DFT results

A-type Y2O3 (space group P-3m1), (0001) surface, ending in O over Y, from the bulk band edges
functional: DFT-HSE06
EA: 1.4 eV
experiment: Y2O3 (Ia-3): electron affinity 1.84 eV

ordered Ge0.4375Si0.5625 (space group Pm), (100) surface, terminated by Ge2Si2 over Ge2Si2, Ge2Si2 and GeSi3, from the bulk band edges
functional: DFT-HSE06
EA: 4.0 eV

C9H7NaO7 (space group P-1), (010) surface, ending in H over O, from the bulk band edges
functional: DFT-HSE06
EA: 2.2 eV

α-ZnP2 (space group P43212), (103) surface, ending in P over Zn, from the bulk band edges
functional: DFT-r2SCAN
EA: 4.0 eV

CaNi2O3(O2) (space group Pmmn), (011) surface, terminated by O over O (out of NiO) and Ca, from the bulk band edges
functional: DFT-r2SCAN
EA: 5.2 eV

ZnSnSbAs (space group Cc), (110) surface, terminated by half a plane of Sb over Zn, from the bulk band edges
functional: r²SCAN+rVV10
EA: 4.3 eV

Ba3Lu4O9 (space group R3), (10-11) surface, ending in 2 O over Ba, from the bulk band edges
functional: DFT-HSE06
EA: 1.4 eV

AgMo3O6(PO4)2 (space group P2_1/m), (10-1) surface, terminated by Ag (out of AgMo) over 2 O, Mo, O, O, O, O, Mo (out of AgMo) and P, from the bulk band edges
functional: r²SCAN+U
EA: 4.7 eV

CrAsO4 (space group Imma), (100) surface, terminated by 2 O (out of 3 O) over 2 O, Cr2As2, 2 O, 3 O and CrAsO2, from the bulk band edges
functional: DFT-HSE06
EA: 4.0 eV

Ba3Y(BO3)3 (space group R-3), (31-42) surface, terminated by Ba (out of Ba3B3O4) over O, half a plane of O, half a plane of O, Ba2B3O4 (out of Ba3B3O4) and O, from the bulk band edges
functional: DFT-HSE06
EA: -0.7 eV

AgCoS2 (space group R-3m), (01-12) surface, ending in S over AgCo, from the bulk band edges
functional: DFT-HSE06
EA: 4.6 eV

In2(CN2)3 (space group R-3c), (10-11) surface, terminated by CN2 over InN, from the bulk band edges
functional: DFT-HSE06
EA: 4.3 eV